Calculated properties

## CuGaO2, doped with 10^20.7 cm⁻³ Mg, grown at 650 °C with anion share 0.6 and copper share 1
Our DFT code (r2SCAN) results
log10 p (cm^-3): 19.36
log10 of the number of compensating elementary charges per cm³: 12.23

## SnO, doped with 10^19.15 cm⁻³ Na, grown at 540 °C with anion share 1
VASP (PBEsol) results
log10 p (cm^-3): 19.43
thermal ionisation energy of the acceptor: 0.0606 eV
log10 of the number of compensating elementary charges per cm³: 13.29
supersaturation in energy terms: -0.0180 eV

## 550 °C-annealed GaAs with a GaP content of 50% and beryllium doping of 10^18.55 cm⁻³ (growth conditions: 800 °C, anion share 0.57, 10^−1 bar hydrogen)
HSE (33% exact exchange) defect energies in mass action results
log10 p (cm^-3): 18.55
log10 of the number of compensating elementary charges per cm³: 14.1

## 4H-SiC, doped with 10^20.2 cm⁻³ Al, grown at 1800 °C with anion share 0.8
VASP (PBEsol) results
log10 p (cm^-3): 19.77
supersaturation in energy terms: -0.111 eV

## GaAs, doped with 10^18.45 cm⁻³ Be, grown at 830 °C with anion share 0.33
HSE (33% exact exchange) defect energies in mass action results
log10 p (cm^-3): 18.45
supersaturation in energy terms: -0.527 eV

## crystal of germanium grown at 900 °C with gallium impurities at a density of 10^20.6 cm⁻³
Our DFT code (r2SCAN) results
log10 p (cm^-3): 20.60
log10 of the solubility limit in cm⁻³: 20.94

## ZnTe, doped with 10^17.75 cm⁻³ Sb, grown at 1000 °C with anion share 0.2
HSE (33% exact exchange) defect energies in mass action results
log10 p (cm^-3): 16.78
log10 of the solubility limit in cm⁻³: 19.44
supersaturation in energy terms: -0.728 eV

## WSe2, doped with 10^20.6 cm⁻³ Nb, grown at 1100 °C with anion share 0.8
Our DFT code (r2SCAN) results
log10 p (cm^-3): 20.60
thermal ionisation energy of the acceptor: 0.0823 eV
supersaturation in energy terms: -0.287 eV

## ZnTe grown at 450 °C (anion share 0.31) with P at a doping level of 10^17.65 cm⁻³
HSE (33% exact exchange) defect energies in mass action results
log10 p (cm^-3): 17.56
log10 of the number of compensating elementary charges per cm³: 12.34

## GaP, doped with 10^17.25 cm⁻³ Be, grown at 850 °C with anion share 0.35
VASP (PBEsol) results
log10 p (cm^-3): 17.22
log10 of the solubility limit in cm⁻³: 20.34
supersaturation in energy terms: -1.20 eV

## SnS grown at 300 °C (anion share 1) with Ag at a doping level of 10^19.1 cm⁻³
Our DFT code (r2SCAN) results
log10 p (cm^-3): 19.50
thermal ionisation energy of the acceptor: 0.00139 eV
log10 of the number of compensating elementary charges per cm³: 12.52
supersaturation in energy terms: 0.0193 eV

## InSe, doped with 10^17.55 cm⁻³ Cd, grown at 650 °C with anion share 1
Our DFT code (r2SCAN) results
log10 p (cm^-3): 17.41
log10 of the number of compensating elementary charges per cm³: 14.86
log10 of the solubility limit in cm⁻³: 17.59
supersaturation in energy terms: -0.00763 eV